DFT (r2SCAN) predicts that PbTiTeO6 in P312, trigonal has an average volume per atom of 14.1 Å³ per atom.
DFT (r2SCAN) gives WGe2 in P6222 an average volume per atom of 15.1 Å³ per atom.
r2SCANh predicts that Ca23ZnTi4O32 in Cmmm, orthorhombic has an average volume per atom of 13.7 Å³ per atom.
r2SCANh predicts that Mg8Hg3ZnS12 in P1, triclinic has an average volume per atom of 23.1 Å³ per atom.